ZnCrF6 (R-3), -2.4% uniaxial strain along [0001] by PBEsol => magnetic moment 0.2 μB per atom
MnAg2AuS4 (I-42m), +1% biaxial strain in the (001) plane by r2SCAN+rVV10 => magnetic moment 0.3 μB per atom
MnCo5Pd2 (I4/mmm) by PBEsol => magnetic moment 1.6 μB per atom
Cu2SnSiO6 (Pmm2) by v2-sregTM (remark: not the ground state) => magnetic moment 0.2 μB per atom
Sc3Zr2TiCo6 (Cmmm), +2.4% biaxial strain in the (001) plane by LDA => magnetic moment 0.1 μB per atom
YNi3Mn2 (P6/mmm) by LDA => magnetic moment 1.3 μB per atom
cubic Sr$_2$TiRuO$_6$ (Fm$\bar{3}$m) by HSEsol => magnetic moment 0.2 μB per atom
cubic Co$_3$NiRu$_4$ (Im$\bar{3}$m) by PBEsol => magnetic moment 0.6 μB per atom
orthorhombic Ta$_4$CoCuAl$_4$ (Amm2) by r2SCAN+rVV10 => magnetic moment 0.2 μB per atom
rhombohedral VS$_2$ (R$\bar{3}$m), under biaxial strain of +1.6% in the (0001) plane by rVV10 => magnetic moment 0.2 μB per atom
cubic NiZrF$_6$ (Fm$\bar{3}$m), under biaxial strain of +1.5% in the (001) plane by HSE06 => magnetic moment 0.2 μB per atom
W3Fe5 (P4/mmm), at 4.5 GPa by PBEsol => magnetic moment 1.1 μB per atom
trigonal TaMoS$_3$Te (P3m1), under biaxial strain of -2% in the (0001) plane by rVV10 (remark: doubtful: two programs disagree under rVV10) => magnetic moment 0.0 μB per atom
tetragonal TaMnRu$_2$ (P4/mmm) by AM05 => magnetic moment 1.0 μB per atom
tetragonal Mn$_3$SnAs (P$\bar{4}$m2) by r²SCAN => magnetic moment 0.0 μB per atom
tetragonal Sc$_3$CoIn$_2$ (P4/mmm), under biaxial strain of -1.2% in the (110) plane by PBEsol => magnetic moment 0.1 μB per atom